Simulation summary

crystal  space group  system  functional  remark  result
tantalum metal (Ta)  Im-3m  free-standing [100] NW (diameter 1.52 nm), 33 atoms per unit cell  r2SCAN  -  proportion of bulk bonds up to 3.44 Å long missing from the unrelaxed as-cut structure 19 %; fraction of undercoordinated atoms in the ideal bulk-cut structure 61 %
(111) surface of SrF2  -  ligand transfer F* + Si(CH3)4 → CH3* + SiF(CH3)3, which hands CH3 to a top Sr atom (originally bonded to 7 F), 1.29 nm² supercell  r2SCAN+rVV10  this method missed its lab check on barriers  intrinsic activation energy (relative to the adsorbed reactant) 2.51 eV; energy of the TS referenced to the separated reactants 2.14 eV; activation energy of the reverse reaction, measured from the adsorbed products 1.18 eV; effective barrier including desorption, defined as the largest rise from any state to a later state 2.51 eV
amorphous oxide with a metal composition of In:Ga:Zn = 2:1:2  -  O atom (neighbours Zn at 1.98 Å (which has 4 O), Zn at 2.03 Å (4 O), In at 2.18 Å (6 O), In at 2.23 Å (6 O)), melt-quench model no. 2, without defects, 1 eV smearing, energy calibration from the experimental ZnO peak position  r2SCAN with a full core hole  such values missed their lab check; a learned potential made the glass  leading-edge position of the O K-edge XAS at σ_abs = 0.25 Mb 531.83 eV; O K-edge XAS centroid (528–548 eV) 538.37 eV; O K-edge XANES peak energy (peak 1 of 2) 533.9 eV; energy of the 2nd of 2 maxima in the oxygen K-edge X-ray absorption spectrum 537.1 eV
β-gallium(III) oxide  C2/m  gallium monovacancy (V_Ga), octahedral Ga site, -3 charge state, free-carrier scattering neglected, directionally averaged  HSE06 (partly with r2SCAN force constants) + T-matrix and Boltzmann transport  the same calculation in r2SCAN missed its lab check on dopants that give free carriers; the defect's scattering is probably a little low; a lower structure may have been missed; this charge state may not be the stable one  defect concentration for a 10% reduction in lattice thermal conductivity at 300 K 3.1e+19 cm⁻³; defect concentration for a 50% reduction in lattice thermal conductivity at 300 K 4.8e+20 cm⁻³
host-network oxygen near the interface of a-InGa3Zn2O8 covered by a-HfO2  -  2.0 Å into the amorphous HfO2 from interface 2, total charge +1, reaction: O-H → H on another O, sought towards the channel's middle  HISS  one path at one site in one model; not checked against measurements  Ea (forward) 1.06 eV; Ea,rev 0.60 eV; reaction energy 0.46 eV
polar Pca2₁ HfO2 containing Nd on 6.25% of cation sites together with compensating O-site vacancies on 1.56% of O sites  -  stress-free, one SQS (Hf30Nd2O63), homogeneous switching, polar layers become spacers and spacers become polar  HSE06 on r2SCAN+rVV10 geometries  not checked against measurements; may be too low, as this method's own top may lie elsewhere; another path to the same state is lower  ferroelectric switching barrier 47.7 meV per formula unit
4H-SiC(0001) surface with each topmost Si atom terminated by one H atom  -  etch step (*C)2SiF2 + HF(g) + H2O(g) → (*C)SiF3 + *CH + H2O(g) (HF breaking the Si-C back bond, with H2O as the proton's relay; once the site has reacted with 1 HF), cell area 0.98 nm²  rev-vdW-DF2//r2SCAN+rVV10  not checked against measurements; on the hexagonally stacked one of this polytype's two terraces  E(slab with both reactants co-adsorbed) − E(slab) − ΣE(isolated molecules) -0.71 eV
regular O atom near the interface between a-Al2O3 and the bixbyite-structure In2O3(001) beneath it  -  0.0 Å into the amorphous Al2O3 from interface 2, total charge +1, reaction: O-H → H on another O, sought towards the channel's middle  r2SCAN + transition-state theory with a kT/h prefactor  one path at one site in one model; the products have a lower arrangement; not checked against measurements  log10 kr (s⁻¹, ZPE-corrected, T = 125 °C) 2.0; log10 kr (s⁻¹, ZPE-corrected, T = 400 °C) 6.7